O6 Pb1 Ru1 Sr2 (P4/mmm) / MACE-MPA-0 (machine-learned potential) / bulk modulus K: 120 GPa
Ge1 S1 (Fm3̄m), same cell size and shape as GeSe / GGA-PBEsol / bulk modulus K: 43 GPa; vs measured: unstrained Ge1 S1 (alpha-SnS type, Pnma): bulk modulus 40.7 GPa
Cu4PdNiSn2 (Pmm2) / MACE-MPA-0 (machine-learned potential) / bulk modulus K: 123 GPa
Ir2 Ni1 Si4 Ta1 (Pm) / PET-OMat-S (machine-learned potential) / bulk modulus K: 165 GPa
As1 Ga3 P2 (I4̄m2), same cell size and shape as In₃P₂As / GFN1-xTB (tight binding) / bulk modulus K: 28 GPa
C2 Hf1 Ta1 (P4/mmm) / optB88-vdW / bulk modulus K: 281 GPa
Li1 S1 Sc1 Te1 (Pmm2) / GGA-PBE / bulk modulus K: 50 GPa
Al1 Cu2 In1 O4 (P3̄m1) / r2SCAN+rVV10 / bulk modulus K: 161 GPa
Ge1 Se2 Sn1 (Pm) / PET-OMat-S (machine-learned potential) / bulk modulus K: 33 GPa
In1 N2 Sc1 (C2/m) / SevenNet-l3i5+D3(BJ) (machine-learned potential) / bulk modulus K: 192 GPa
Ga2 N3 Y1 (P3̄m1) / MACE-MPA-0 (machine-learned potential) / bulk modulus K: 164 GPa
Co3 Fe2 Ni3 (P4mm) / PET-OMat-S (machine-learned potential) / bulk modulus K: 173 GPa
As1 Cu1 Na1 (P6₃/mmc) / GGA-PBE / bulk modulus K: 41 GPa
LiGa (Fd-3m) / PET-MAD-S 1.6 (machine-learned potential) / bulk modulus K: 48 GPa
Mo3Mn3IrPd (Pm) / PET-OMat-S (machine-learned potential) / bulk modulus K: 193 GPa
Co1 Cu1 Ru2 (P6̄m2) / PET-OMat-S (machine-learned potential) / bulk modulus K: 212 GPa
In1 S1 (P6₃/mmc) / MACE-MPA-0+D3(BJ) (machine-learned potential) / bulk modulus K: 38 GPa
Heusler TiCo₂Sn (Fm3̄m) / r²SCAN / bulk modulus K: 172 GPa
Ga2 N1 P1 (P4̄m2) / GGA-PBE / bulk modulus K: 109 GPa
O3 Sr1 Ti1 (R3m) / GGA-PBEsol (remark: doubtful: the cell is unstable against strain in DFT) / bulk modulus K: 164 GPa; vs measured: O3 Sr1 Ti1 (Pm-3m): bulk modulus 174 GPa
Cd1 O1 (Fm3̄m) / MACE-MPA-0 (machine-learned potential) / bulk modulus K: 123 GPa; vs measured: bulk modulus 148 GPa (monteponite, 298 K, isothermal, K' fixed at 4)
Hg1 S2 Zn1 (P6₃mc) / PET-OMAD-S (machine-learned potential) / bulk modulus K: 65 GPa
Br1 Cl3 K4 (R3̄m) / GGA-PBEsol / bulk modulus K: 18 GPa
Al4 As1 P3 (Cm) / GGA-PBEsol / bulk modulus K: 83 GPa
B2 Fe2 Mg1 (I4/mmm) / PET-OMat-S (machine-learned potential) (remark: not the ground state) / bulk modulus K: 182 GPa
Au1 Co1 Zn2 (P4/mmm) / PET-OMat-S (machine-learned potential) / bulk modulus K: 132 GPa
CdZnSb4 (F222) / GGA-PBE / bulk modulus K: 31 GPa
zinc-blende CdS (F-43m) / r²SCAN / bulk modulus K: 61 GPa; vs measured: CdS (hexagonal, P63mc): bulk modulus 59 GPa (polycrystal, 293 K)
O4 Ta1 Y1 (Pmn2₁) / SevenNet-l3i5 (machine-learned potential) / bulk modulus K: 100 GPa
As3 Ga5 In1 P3 (Pm) / MACE-MPA-0+D3(BJ) (machine-learned potential) / bulk modulus K: 77 GPa
Mg3 Se4 Zn1 (Pm3̄m) / PET-OMat-S (machine-learned potential) / bulk modulus K: 58 GPa
HfSnSSe3 (P3m1) / PBE+D3(BJ) / bulk modulus K: 36 GPa